Mo thermal ALD process Mo(C6H6)(CO)3/HI/H2 on Mo(110), doses: 10 Pa for 2 s then 100 Pa for 10 s then 100 Pa for 10 s, with 5 s purges / a mean-field microkinetic model on RPBE//rev-vdW-DF2 (worse than guessing on published processes) (remark: this model missed its lab check; the model has no sink for the precursor's carbon, so any that stays limits growth; self-limited growth, with solid Mo2C favoured; the precursor alone deposits more if its residues can form a compound; growth that counts as self-limited may still rise with the dose) / net Mo growth per cycle (400 °C) 1.3 atoms/nm²